Calculated properties

Formula & Case & Theory & Remark & −k$_{B}$ d ln k$_{des}$/d(1/T) of the gaseous product at 250 °C [eV] & log10 of the frequency factor for desorption of the gaseous product in s⁻¹ at 250 °C & log10[k$_{des}$(product) (s⁻¹)] at 250 °C \\
\hline
amorphous SiO2 with 4.1 OH per nm² & reaction O-H* + AlMe2(OiPr) → O-AlMe2* + iPrOH (AlMe2(OiPr) = isopropoxodimethylaluminium) at a full inhibitor layer of (dimethylamino)trimethylsilane (bound by SiMe3(NMe2) + H* → SiC3H9* + C2H7N; 2.8 per nm²), less one molecule per cell,, 1.45 nm² cell, gas at 10 Pa & transition-state theory on r²SCAN+rVV10 & not checked against measurements; one patch of a glass that a learned potential made; the slab has a lower form; with estimated vibrations & 0.56 & 17.0 & 11.6 \\